Crystal  Space group  Case  Theory  Remark  Result
RbMg4Bi3  P4/mmm  neutral Mg vacancy, 32-atom cell, from the pure elements  optB86b-vdW  doubtful: it includes the strain energy of another functional's geometry  defect formation energy 1.51 eV
Ca₂MoN₃  P1̄  (001) slab, 11.8 Å thin film  HSE06  -  calculated bandgap energy 2.26 eV
Mo₂Ta₃W  P4/mmm  (101) slab, 12.1 Å thin film  r2SCAN  -  mean density of states in a window of roughly ±0.2 eV centred on EF 0.854 states/eV per atom
ordered Ba₀.₅Sr₀.₅ZnSi₀.₅Sn₀.₅  P3m1  -  r2SCAN  -  unit-cell edge length a 4.482 Å; lattice parameter c 9.558 Å